Simulation summary

According to r2SCANh, BiRhSn6Ge16O48 (P1) has a magnetic moment of 0.0 μB per atom.
At the DFT (r2SCAN) level, CaEr4Sb4Te (I4/mmm) (remark: 4f moments left out) shows a magnetic moment of 0.0 μB per atom.
According to r2SCAN+rVV10, K3GaSb2 (Ibam) has a magnetic moment of 0.0 μB per atom.
At the r2SCAN+U+rVV10 level, γ-nickel orthosilicate shows a magnetic moment of 0.0 μB per atom.
At the DFT (r2SCAN) level, Mg26SiTe27 (R3m) shows a magnetic moment of 0.0 μB per atom.
At the DFT (r2SCAN) level, Ir7Cu (Fm-3m) shows a magnetic moment of 0.0 μB per atom.
According to DFT (r2SCAN), LaScGe (P-62m) has a magnetic moment of 0.7 μB per atom.
At the hybrid DFT (HSE06) level, Li2CaZrF8 (P-1) shows a magnetic moment of 0.0 μB per atom.
At the DFT (r2SCAN) level, Ra3Cl (P6322) shows a magnetic moment of 0.3 μB per atom.
At the DFT (r2SCAN) level, W25CuSi49 (I4mm) shows a magnetic moment of 0.0 μB per atom.
At the r2SCAN+U level, Ca3Mo2Si3O12 (Ia-3d) shows a magnetic moment of 0.0 μB per atom.
According to r2SCAN+U, VMoO5 (P4/n) has a magnetic moment of 0.0 μB per atom.
According to r2SCAN+rVV10, LiGaO2 (I41/amd) has a magnetic moment of 0.0 μB per atom.
At the DFT (r2SCAN) level, triclinic CuWO4 (P-1) shows a magnetic moment of 0.0 μB per atom.
At the DFT (r2SCAN) level, IrInP6 (Pn-3) shows a magnetic moment of 0.0 μB per atom.
At the r2SCAN+rVV10 level, Cs2Pd9Pt4Rh2Te30 (Cm) shows a magnetic moment of 0.0 μB per atom.
According to r2SCAN+U, Ni27Os2O30 (P-1) has a magnetic moment of 0.0 μB per atom.
According to DFT (r2SCAN), Na12Ce7O19(O2) (P1) has a magnetic moment of 0.0 μB per atom.
According to DFT (r2SCAN), KTi3Mo10S26 (Pm) (remark: the magnetic order is undecided) has a magnetic moment of 0.0 μB per atom.
According to DFT (r2SCAN), Zr3Au2N2 (P63/mmc) has a magnetic moment of 0.0 μB per atom.
According to DFT (r2SCAN), TlHf2S4 (P2/c) has a magnetic moment of 0.0 μB per atom.
According to r2SCAN+rVV10, Mo3Ir3Si (P63/m) has a magnetic moment of 0.0 μB per atom.
According to DFT (r2SCAN), zinc sulphate (F-43m) has a magnetic moment of 0.0 μB per atom.
At the hybrid DFT (HSE06) level, SrCuPdAlS4 (I-4) shows a magnetic moment of 0.0 μB per atom.